First-principles data

Q: What does r²SCAN give for ZnO (space group P63mc) (wurtzite structure, in tension along [10-11], other stresses relaxed)?
A: The lateral strain normal to both the tensile axis and [-12-10] at 15% elongation is -7.5 %, the lateral strain normal to both the tensile axis and [-12-10] at 17.5% elongation is -9.2 %, the lateral strain normal to both the tensile axis and [-12-10] at 18.8% elongation is -10.4 %, the lateral strain normal to both the tensile axis and [-12-10] at 20% elongation is -11.7 % and the lateral strain normal to both the tensile axis and [-12-10] at 20.6% elongation is -12.7 %.

Task: estimate the r²SCAN result for indium monoarsenide (space group F-43m) (in compression along [111], other stresses relaxed).
Answer: strain perpendicular to both the compression axis and [1-10] at 12% axial shortening 3.3 %, strain perpendicular to both the compression axis and [1-10] at 14% axial shortening 4.0 %, strain perpendicular to both the compression axis and [1-10] at 16% axial shortening 4.7 % and strain perpendicular to both the compression axis and [1-10] at 18% axial shortening 5.4 %

Q: What does r²SCAN+rVV10 give for P (space group Cmce) (black-phosphorus-type structure, axes a < c < b, in tension along [100], other stresses relaxed)?
A: The lateral strain ε_lat parallel to [010] at 1% axial extension is -0.1 %, the lateral strain ε_lat parallel to [010] at 2.5% axial extension is -0.5 %, the lateral strain ε_lat parallel to [010] at 5% axial extension is -1.1 %, the lateral strain ε_lat parallel to [010] at 7.5% axial extension is -1.9 %, the lateral strain ε_lat parallel to [010] at 10% axial extension is -2.8 % and the lateral strain ε_lat parallel to [010] at 12.5% axial extension is -3.7 %.

Q: What does r²SCAN give for zinc monosulfide (space group P63mc) (wurtzite structure, in tension along [0001], other stresses relaxed)?
A: The lateral strain ε_lat parallel to [2-1-10] at 1% axial extension is -0.2 %, the lateral strain ε_lat parallel to [2-1-10] at 2.5% axial extension is -0.6 %, the lateral strain ε_lat parallel to [2-1-10] at 5% axial extension is -1.1 %, the lateral strain ε_lat parallel to [2-1-10] at 7.5% axial extension is -1.5 %, the lateral strain ε_lat parallel to [2-1-10] at 10% axial extension is -1.8 % and the lateral strain ε_lat parallel to [2-1-10] at 12.5% axial extension is -1.9 %.

Q: What does r²SCAN give for an ordered alloy with Sc on 1 of 16 W sites in W (space group Im-3m) (neutral W15Sc cell of symmetry Pm-3m, in tension along [100], other stresses relaxed)?
A: The lateral strain ε_lat parallel to [010] at 1% axial extension is -0.3 %, the lateral strain ε_lat parallel to [010] at 2.5% axial extension is -0.7 %, the lateral strain ε_lat parallel to [010] at 5% axial extension is -1.3 %, the lateral strain ε_lat parallel to [010] at 7.5% axial extension is -2.0 %, the lateral strain ε_lat parallel to [010] at 10% axial extension is -2.7 % and the lateral strain ε_lat parallel to [010] at 12.5% axial extension is -3.4 %.

Q: What does r²SCAN give for tungsten monocarbide (space group P-6m2) (WC-type structure, under a constant hydrostatic pressure of 4 GPa, in tension along [2-1-10], other stresses relaxed, stress and strain counted from the hydrostatic state)?
A: The lateral strain ε_lat parallel to [0001] at 15% axial extension is -1.8 %, the lateral strain ε_lat parallel to [0001] at 17.5% axial extension is -2.0 %, the lateral strain ε_lat parallel to [0001] at 20% axial extension is -2.2 %, the lateral strain ε_lat parallel to [0001] at 22.5% axial extension is -2.4 %, the lateral strain ε_lat parallel to [0001] at 25% axial extension is -2.7 % and the lateral strain ε_lat parallel to [0001] at 27.5% axial extension is -3.0 %.

Q: What does r²SCAN give for an ordered alloy with bismuth at a site fraction x = 1/8 on the arsenic sublattice of gallium monoarsenide (space group F-43m) (neutral Ga8As7Bi cell of symmetry F-43m, in tension along [111], other stresses relaxed)?
A: The lateral strain ε_lat parallel to [1-10] at 15% axial extension is -1.4 %, the lateral strain ε_lat parallel to [1-10] at 16.2% axial extension is -1.4 % and the lateral strain ε_lat parallel to [1-10] at 17.5% axial extension is -1.4 %.

Task: estimate the r²SCAN result for an ordered alloy with magnesium at a site fraction x = 1/16 on the germanium sublattice of germanium (space group Fd-3m) (neutral Ge15Mg cell of symmetry F-43m, in tension along [111], other stresses relaxed).
Answer: lateral strain normal to both the tensile axis and [1-10] at 1% elongation -0.2 %, lateral strain normal to both the tensile axis and [1-10] at 2.5% elongation -0.7 %, lateral strain normal to both the tensile axis and [1-10] at 5% elongation -1.3 %, lateral strain normal to both the tensile axis and [1-10] at 7.5% elongation -1.8 %, lateral strain normal to both the tensile axis and [1-10] at 10% elongation -2.1 % and lateral strain normal to both the tensile axis and [1-10] at 12.5% elongation -2.4 %